DFT results

Mo3Co2NiSi3 in P3m1, no. 156, +1% uniaxial deformation along [1-100] by mBEEF → mean density of states in a window of roughly ±0.2 eV centred on EF 0.545 states/eV per atom
SrCaSn2O6 in Pmn2_1, no. 31 by r²SCAN → calculated smallest direct gap 2.944 eV
FeCo5Ge2 in I4/mmm, no. 139 by MACE-MPA-0 (machine-learned potential) → V/N 11.7 A^3/atom
La2MnIr3As4 in P-4m2, no. 115 by HSE → mean density of states in a window of roughly ±0.2 eV centred on EF 0.306 states/eV per atom, spin polarisation of the electronic states near the Fermi level 2.93 %, highest spin magnetic moment among all atomic sites 4.182 Bohr magnetons
SiH3F in P2_1/c, no. 14, +0.75% [001]/[010] shear strain by r²SCAN+D4 → E_strain 0.004 meV/atom, shearing stress 0.023 GPa
Ru3GaC in Pm-3m by r²SCAN → V/N 12.8 A^3/atom
Fe3Cu2 in R-3m by HISS (remark: not the ground state) → mean density of states in a window of roughly ±0.2 eV centred on EF 0.252 states/eV per atom, spin polarisation of the electronic states near the Fermi level -23.87 %, highest spin magnetic moment among all atomic sites 3.030 Bohr magnetons
Sn3VS2Se6 in P3m1, no. 156 by r²SCAN-L → mean density of states in a window of roughly ±0.4 eV centred on EF 0.322 states/eV per atom, spin polarisation of the electronic states near the Fermi level 67.61 %, highest spin magnetic moment among all atomic sites 1.565 Bohr magnetons
C6H5I2N in P2_12_12_1, no. 19, +2% equibiaxial strain in (010), other strain components zero by r²SCAN+D3(BJ) → calculated smallest direct gap 3.031 eV
CrCo2Ge in Fm-3m by PBEsol+DMFT → largest screened d-shell local moment in the paramagnetic phase 2.924 Bohr magnetons, largest unscreened (instantaneous) d-shell local moment 3.285 Bohr magnetons
A15 Mo3Si in Pm-3n, -3% biaxial strain in the (001) plane by rMS-RPBEl → optical reflectivity at a wavelength of 589 nm 58.27 %, optical constant n at 589 nm 4.375, k at 589 nm 3.612, optical constant n at 193 nm 1.777, k at 193 nm 2.761
LaAu4Al3 in P4/mmm, on the lattice of LaAu4Ga3 by HISS → aggregate shear-wave velocity VS 1.780 km/s, ΘD (elastic) 219.4 K
Mg2ZnHgTe4 in Pmm2, no. 25 by HSE → V/N 32.9 A^3/atom
V2GaC in P63/mmc, +1% biaxial strain in the (0001) plane by TASK → mean density of states in a window of roughly ±0.2 eV centred on EF 0.556 states/eV per atom
MnPt7 in I4/mmm, +1% uniaxial strain along [110] by r²SCAN → mean density of states in a window of roughly ±0.2 eV centred on EF 0.977 states/eV per atom, spin polarisation of the electronic states near the Fermi level 15.97 %, highest spin magnetic moment among all atomic sites 4.072 Bohr magnetons, E_strain 1.036 meV/atom, uniaxial tensile stress (negative in compression) 2.250 GPa
In7NP6 in R3m, no. 160 by GGA-PBEsol → V/N 23.9 A^3/atom